Simulation summary

[transition-state theory on r2SCAN+rVV10] amorphous SiO2 with 4.1 OH per 100 Å² of surface, B2H6 adsorbed, 1.45 nm² periodic slab model (remark: not checked against measurements; one patch of a glass that a learned potential made; the slab has a lower form): Arrhenius activation energy of molecular desorption (250 °C) = 0.28 eV, log10 of the prefactor of molecular desorption in s⁻¹ (250 °C) = 14.5, log10 of the rate constant of molecular desorption in s⁻¹ (150 °C) = 11.2, log10 of the rate constant of molecular desorption in s⁻¹ (250 °C) = 11.9, log10 of the rate constant of molecular desorption in s⁻¹ (350 °C) = 12.3, log10 of the rate constant of molecular desorption in s⁻¹ (450 °C) = 12.6